Crystal	Symmetry	System	Theory	Remark	Result
V2In2O7	C2/m	-	harmonic phonons (r2SCAN, with PBEsol+U's Born charges)	-	frequency of the top phonon branch at Γ at the r2SCAN level, ignoring LO-TO splitting 788 cm^-1
LiSbF6	R-3	(01-12) facet	r2SCAN+rVV10	-	semilocal electron affinity χ = E_vac − E_C 4.98 eV; ionisation energy I at the semilocal level 11.19 eV
Nb3HfC4	Pm-3m	-	LDA	-	bulk modulus B 316 GPa
MgLu2Se4	Fd-3m	-	HSE	-	calculated energy band gap 2.27 eV
Nb6C5	Pmmm	-	r²SCAN	-	formation energy -0.64 eV atom⁻¹
Fe2Co3Ge	P-3m1	vacancy: Co2	two-component LDA, unrelaxed	-	positron lifetime with Co2 missing 164 ps
SnHgCu2Te2Se2	C2	(100) facet	RPBE	relaxed again to a volume 10% larger than its try's	RPBE E_ad(CO) -0.37 eV
AgPF6	Fm-3m	-	HSE	-	calculated energy band gap 5.43 eV
Sn2PdY	Cmcm	(112) facet	r²SCAN	-	surface energy 0.77 J m⁻²
YB2C2	P4/mbm	(101) facet	r2SCAN+rVV10	-	surface energy 2.14 J m⁻²
Bi3Cu4ScW8O32	P-1	(-211) surface	r²SCAN	-	surface energy 0.47 J m⁻²
AlMn3V2	Cmmm	-	r²SCAN	-	formation energy -0.31 eV atom⁻¹
NiTlF6	R-3	-	r2SCAN+rVV10	-	density 6.17 g/cm3; energy relative to competing phases 68 meV/atom; cohesive energy E_c 3.53 eV atom⁻¹
MgCu2O4	I41/amd	(001) facet	the study of adsorption in HSE06+D4 (starting from r2SCAN's structures)	-	E_ads of OH (HSE06+D4) 1.75 eV
TlBiO3	R3c	-	HSE	-	calculated E_g^dir 2.85 eV; calculated energy gap including spin-orbit interaction 2.73 eV; density 9.75 g/cm3; energy relative to competing phases 36 meV/atom
Sb2OSe2	C2/m	-	r2SCAN+D4	-	modulus of rigidity 19 GPa; E-modulus 46 GPa
MgCu2SiSeS3	Pmn21	-	r²SCAN	-	formation energy -0.79 eV atom⁻¹
kotoite-type Ni3B2O6	-	(011) facet	r²SCAN	-	surface energy 0.86 J m⁻²
Co2Mn3	R-3m	(0001) facet	r²SCAN	-	surface energy 2.34 J m⁻²
Al4Mg8La	I4/mmm	(321) facet	r²SCAN	-	surface energy 0.82 J m⁻²
BaP3	P21/c	-	HSE	-	calculated energy band gap 2.05 eV
CoFe12Ge3	Pm-3m	-	r²SCAN	-	formation energy -0.03 eV atom⁻¹
cristobalite SiO2	P41212	-	r²SCAN	-	magnetic moment 0.00 μ_B/atom
CaSrP2	P-62m	-	HSE	-	calculated E_g^dir 1.82 eV; calculated energy gap including spin-orbit interaction 1.11 eV